{"formula": "CS2", "sg": "R-3c, no. 167", "xc": "MACE-MPA-0+D3(BJ) (machine-learned potential)", "remark": "doubtful: it relaxed to a cell whose proportions differ from the given one's by over 8%", "volume [Å³/atom]": 26.1}
{"formula": "CsCl-type CsBr", "sg": "Pm-3m", "xc": "WC", "remark": "doubtful", "hole mass (harmonic mean over directions) [m_e]": 1.326}
{"formula": "InAl5PAs5", "sg": "P3m1, no. 156", "xc": "SevenNet-0 (machine-learned potential)", "bulk modulus [GPa]": 66}
{"formula": "In5Al3PSb7", "sg": "Pmm2, no. 25", "xc": "PET-OMAD-S (machine-learned potential)", "bulk modulus [GPa]": 47}
{"formula": "FePt3Ni8", "sg": "P2/m, no. 10", "case": "-3% (100) biaxial strain", "xc": "DFT (PBEsol)", "longest distance from Pt to its first shell of neighbours [Å]": 2.609, "strain normal to the (100) plane [%]": 3.250}
{"formula": "Ga5Al3As8", "sg": "R3m, no. 160", "case": "uniaxial strain ε = +0.5% along [11-20]", "xc": "r2SCAN meta-GGA", "volume [Å³/atom]": 22.9}
{"formula": "C14H10P2", "sg": "P21/c, no. 14", "xc": "PBEsol+D3", "calculated smallest direct gap [eV]": 1.862}
{"formula": "PS3F", "sg": "Pc, no. 7", "case": "+3.6% (100) biaxial strain", "xc": "r2SCAN+D3(BJ)", "hole mass (harmonic mean over directions) [m_e]": 1.272, "energy relative to the unstrained cell [meV/atom]": 3.212, "mean in-plane stress, positive in tension [GPa]": 0.688}
{"formula": "NiAg", "sg": "Pmma", "xc": "EAM (force field)", "volume [Å³/atom]": 14.5}
{"formula": "SrAu3Pb", "sg": "P4/nmm", "xc": "GAM", "density of states within about 0.2 eV of the Fermi level [states/eV per atom]": 0.430}
{"formula": "MoCo4Pt", "sg": "F-43m", "xc": "r2SCAN meta-GGA", "remark": "doubtful", "net magnetic moment [μB/atom]": 1.05}
{"formula": "Ag13In3", "sg": "Amm2, no. 38", "xc": "HSE06 hybrid DFT", "volume [Å³/atom]": 18.5}
{"formula": "Ga4BP5", "sg": "R3m, no. 160", "xc": "r2SCAN meta-GGA", "calculated smallest direct gap [eV]": 0.947}
{"formula": "LaSeO", "sg": "Cmce", "xc": "vdW-DF", "calculated band gap [eV]": 0.64}
{"formula": "Hf5Ru3", "sg": "P4/mmm, no. 123", "xc": "HISS", "bulk modulus [GPa]": 179}
{"formula": "IrRhGa4", "sg": "P4/mmm, no. 123", "xc": "PET-OMAD-S (machine-learned potential)", "formation energy [eV/atom]": -0.36}